Simulation summary

N on O's site in cubic Y2O3 (Ia-3) (charge +2, spin 1/2, about C1 symmetry, nucleus: Y with 5 O at 2.17 to 2.28 Å and 1 N at 2.55 Å, 2.55 Å from the atom with the most spin, mean of 2 alike) was studied in DD-PBE0 on HSE06 geometries (remark: the isotropic part lacks core polarization), where its ⁸⁹Y isotropic hyperfine coupling constant equals -14.0 MHz and its A_dip(⁸⁹Y) (A∥ = A_iso + 2A_dip) equals -2.91 MHz.